TiTaN2 (I4_1/amd), added Ge atom, an ordered alloy, having taken the site of one N, which it pushed off by r2SCAN meta-GGA => Ge Bader charge -0.59 e, μ(Ge) 0 μ_B, defect relaxation volume 26.4 Å3, nearest Ge–N separation 1.82 Å
vanadium nitride (P-6m2), Ge diffusion by exchange with a vacancy, on V's site, paired with a vacancy of V by r2SCAN meta-GGA (remark: a structure wasn't relaxed in its final electronic state) => Q_Bader(Ge), lowest-energy state 1.55 e, m_Ge, lowest-energy state 0.02 μ_B, defect-induced volume change upon relaxation, lowest-energy state 2.8 Å3, minimum Ge-N distance in the ground state 1.86 Å